| formula | symmetry | case | functional | remark | result |
|---|---|---|---|---|---|
| InAl2P3 (indium aluminum phosphide) | #119 | - | PBEsol | - | maximum zone-centre phonon frequency ω_max of the modelled cell 428.1 cm-1 |
| (111) L12 TiZn3 surface | #221 | 4.5 Å slab | RPBE | doubtful: it includes the strain energy of another functional's geometry | surface energy per unit area 1.41 J/m² |
| Ge3Si3N8 | R-3m | S substituting for N (next to 2 Ge and 2 Si), 1 in 16 | r²SCAN | doubtful | energy of substitution 3.94 eV |
| NbWSn2S8 (niobium tungsten tin sulfide) | #8 | two-dimensional crystal, 1-layer | PET-OMAD-S (machine-learned potential) | doubtful: it includes the strain energy of another functional's geometry | heat of formation -0.43 eV per atom |
| ordered Zr0.5Ti0.5C | #59 | - | r²SCAN | - | density of states N(E) averaged over approximately E_F ± 0.2 eV 0.131 states/eV per atom |
| Nb1 S1 Te1 | #160 | two-dimensional crystal, 1-layer | PBEsol | - | density of states N(E) averaged over approximately E_F ± 0.2 eV 1.125 states/eV per atom |
| intermetallic AgIn | #187 | - | PET-MAD-S 1.6 (machine-learned potential) | - | volume per atom 20.6 Å³ per atom |
| HfTaC2 (hafnium tantalum carbide) | #166 | (11-20) surface plane, 9.5 Å slab | SevenNet-0 (machine-learned potential) | - | surface energy per unit area 2.90 J/m² |
| CuZnO2 | P3m1 | F substituting for O (site 3 of 6), 1 in 18 | r2SCAN+D3(BJ)-ATM | - | energy of substitution -1.37 eV |
| ordered Zr0.25Ti0.75O2 | #8 | - | PBEsol | - | calculated width of the largest electronic gap close to E_F 2.258 eV; calculated energy gap between occupied and unoccupied states 2.258 eV |
| Ga1 Li1 S1 Se1 | #31 | - | PBEsol | - | heat of formation -0.85 eV per atom |
| ordered Cd0.6Zn0.3Hg0.1Se0.2Te0.8 | #5 | - | r²SCAN | - | volume per atom 31.9 Å³ per atom |
| (100) tetragonal tungsten(VI) oxide surface | #130 | 10.5 Å slab | PBEsol | - | ionisation energy 8.62 eV |
| GaAl2P3 (gallium aluminum phosphide) | #119 | (100) surface plane, 3.9 Å slab | PET-MAD-S 1.6+D3(BJ) (machine-learned potential) | - | surface energy per unit area 0.91 J/m² |
| In3P2As | Imm2 | (010) surface, 12.8 Å film | RPBE | - | ionisation energy 4.90 eV |
| Ge2 In1 Sb1 Te5 | #156 | I_Te center (site 3 of 5), 1 of 20 replaced | r2SCAN+rVV10 | - | a-axis length 4.196 Å; unit cell dimension c 17.71 Å; mean distance between the dopant and its 6 nearest neighbours 3.284 Å; volume change per atom 0.957 % |
| B2 NiGa | Pm-3m | - | r2SCAN+SOC | - | density of states N(E) averaged over approximately E_F ± 0.4 eV 0.433 states/eV per atom |
| (001) intermetallic Ni3Al4 surface | #12 | 13.7 Å slab | PBE | - | density of states N(E) averaged over approximately E_F ± 0.2 eV 0.516 states/eV per atom |
| (101) CuAu-type NiPt surface | - | 17.4 Å slab | PW91 | - | density of states N(E) averaged over approximately E_F ± 0.2 eV 1.529 states/eV per atom; spin polarization P close to the Fermi level -55.79 %; highest spin moment of any atom 0.823 Bohr magnetons |
| Mg2Ti3O8 (magnesium titanium oxide) | #12 | (100) surface plane, 4.9 Å slab | PBEsol | - | ionisation energy 5.40 eV |
| SnGe3Se8 | P-4 | Si substituting for Ge (site 1 of 2), 1 in 6 | PBEsol | - | energy of substitution -0.56 eV |
| TaReSi4 (tantalum rhenium silicide) | #12 | - | PBEsol | - | density of states N(E) averaged over approximately E_F ± 0.2 eV 0.201 states/eV per atom |
| As2 Ga3 Sb1 | #8 | Sb_Ga^{×} center (next to 2 As and 2 Sb), 30 atoms per supercell | PBE | - | net spin magnetisation per cell 0.076 Bohr magnetons; highest spin moment of any atom 0.009 Bohr magnetons |
| chromium(II) bromide | #12 | two-dimensional crystal, 1-layer | LDA | not the ground state | highest spin moment of any atom 3.909 Bohr magnetons |
| Al1 Ga2 In3 O12 Zn3 | #8 | - | PBE | - | average nearest-neighbor distance around Ga (CN = 5) 1.967 Å; average nearest-neighbor distance around Al (CN = 5) 1.887 Å |
| Ge1 Si5 W3 | #42 | Zr_W center (next to 1 Ge and 9 Si), 1 of 9 replaced | PBE | - | density of states N(E) averaged over approximately E_F ± 0.4 eV 0.213 states/eV per atom |
| In5GaP6 (indium gallium phosphide) | #157 | (10-10) surface plane, 18.7 Å slab | HSE06@PBE | - | ionisation energy 5.51 eV |
| (001) ordered Sn0.5Si0.5O2 surface | #4 | 9.4 Å slab | PBE | - | electron affinity χ 5.65 eV |
| ordered GaAl0.5In0.5O3 | #8 | - | SevenNet-l3i5 (machine-learned potential) | - | transverse elastic wave velocity in the polycrystal 3.353 km s⁻¹; Debye temperature from elastic wave velocities 494.0 K |
| ordered Ga0.6Al0.4As0.2Sb0.8 | #8 | - | SevenNet-0 (machine-learned potential) | - | frequency of the lowest Γ-point optical mode (negative values denote imaginary frequencies) 51.34 cm-1 |
| EuGe2-type CaSi2 | P-3m1 | (11-20) surface, 7.7 Å film | PBEsol | - | average distance from each atom to its closest neighbor 2.631 Å; vertical distance between the film's topmost and bottommost nuclei 6.317 Å; separation of the closest pair of atoms 2.315 Å |
| Hf3W3C5 | Cm | Ta substituting for Hf (site 1 of 2), 11.1% Ta | LAK | - | density of states N(E) averaged over approximately E_F ± 0.4 eV 0.341 states/eV per atom |